Within BEEF-vdW, a lead dopant on a thallium site in Pd2TlSe3 (P-3m1) (substitution level 1/6) is found to have a substitution energy E_sub of 0.32 eV.
Within PET-OMat-S (machine-learned potential), a tin dopant on an indium site in Zr3InC (Cmcm) (substitution level 1/6) is found to have a substitution energy E_sub of -0.67 eV.
Cl substituting for S (site 3 of 3) in a sheet of In2S3 (1 in 12) was studied in HSE06 (remark: doubtful), where its work function φ equals 4.27 eV.
A neutral Se vacancy (next to 3 Cr and 1 Cu) in Cu2Cr3SbSe8 (R-3m) (28-atom cell) was studied in HSEsol, where its cell spin magnetic moment equals 18.13 Bohr magnetons and its largest local magnetic moment (spin contribution) equals 3.324 Bohr magnetons.
Within BLYP, TiNiAl6 (C2) (remark: doubtful: it includes the strain energy of another functional's geometry) is found to have a formation energy of -0.29 eV per atom.
Within PET-OMAD-S (machine-learned potential), a CaTiO3(10-11) slab (R-3) (film 13.1 angstroms in thickness) is found to have a surface energy γ of 1.00 J m⁻².
The (10-10) surface of Zr3CuAl3Si2 (P-62m) (17.4 Å film) was studied in LDA (remark: doubtful: it includes the strain energy of another functional's geometry), where its surface energy γ equals 2.00 J m⁻².
Within HSE06, an indium dopant on a gallium site in MnGa2SbO8 (Cmmm) (substitution level 1/4) is found to have a cell spin magnetic moment of 4 Bohr magnetons and a largest local magnetic moment (spin contribution) of 2.910 Bohr magnetons.
Within PET-MAD-S 1.6 (machine-learned potential), a neutral arsenic-on-gallium antisite (site 5 of 6) in Ga6P2AsSb3 (P1) (vs. pure elements, 24 atoms/cell) is found to have an E_form of 1.84 eV.
Within PBEsol, a neutral missing sodium atom (site 1 of 2) in Na2MnSnSe4 (I-4) (vs. pure elements, 32 atoms/cell) is found to have an E_form of 2.03 eV.
The (100) surface of RbSrSb (P4/nmm) (8.4 Å film) was studied in r2SCAN, where its E_vac − E_VBM equals 3.32 eV.
Within PET-OMat-S (machine-learned potential), a manganese dopant on an aluminum site (6-fold site) in δ-Al3Ni2 (substitution level 1/18) is found to have a substitution energy E_sub of 1.42 eV.